DFT results

r2SCAN run on amorphous gallium zinc oxide with an atomic Ga:Zn ratio of 2:1, Zn atom (bonded to 4 O; 4.00 Å from the defect) at interstitial H (charge +1; as a hydroxyl; nearest metals Zn at 2.4 Å, Ga at 2.4 Å, Ga at 2.5 Å, Zn at 2.6 Å and Ga at 2.7 Å) (remark: not checked against measurements; a learned potential made the glass; without the cell's charged background, about 0.2 eV higher per unit of positive charge; with the core hole its sign may differ) finished: Zn 1s binding energy shift in the initial-state approximation, relative to the Zn mean in the pristine film = -0.24 eV, initial-state Zn 1s core-level shift (CLS) from the same atom's binding energy in the pristine structure = -0.04 eV
r2SCAN run on amorphous indium zinc oxide with an atomic In:Zn ratio of 1:2, Zn atom (bonded to 4 O; 3.45 Å from the defect) at an O vacancy (charge 0; the missing O was bonded to 1 In and 3 Zn; nearest metals Zn at 1.6 Å, In at 1.6 Å, Zn at 2.2 Å, Zn at 2.8 Å and In at 3.3 Å) (remark: not checked against measurements; a learned potential made the glass; it may ionize in a larger cell; with the core hole its sign may differ) finished: Zn 1s binding energy shift in the initial-state approximation, relative to the Zn mean in the pristine film = 0.02 eV, initial-state Zn 1s core-level shift (CLS) from the same atom's binding energy in the pristine structure = -0.13 eV